{"compound": "Ti2PdAl3", "space_group": "R-3m", "method": "DFT-r2SCAN", "lowest optical phonon at the zone centre (negative if imaginary) [cm⁻¹]": 116.0}
{"compound": "α-As2Te3", "space_group": "No. 12", "method": "r2SCAN+D3(BJ)", "density [g/cm³]": 6.097, "mean distance to the nearest neighbour [Å]": 2.706, "lattice constant a [Å]": 14.56, "lattice constant b [Å]": 4.020, "lattice constant c [Å]": 9.954, "β of the conventional cell [°]": 95.01, "expt.": "density = 6.25 g/cm³ (monoclinic), a = 14.4 Å (300 K, on the paper's own axes)"}
{"compound": "ZnCdMgTeO6", "space_group": "No. 146", "method": "DFT-r2SCAN", "remark": "without LO-TO splitting", "highest zone-center phonon frequency [cm⁻¹]": 715}
{"compound": "Cs3YNb2O8", "space_group": "P-3m1", "method": "SevenNet-l3i5 (machine-learned potential)", "highest zone-centre vibration of the computed cell [cm⁻¹]": 860.1}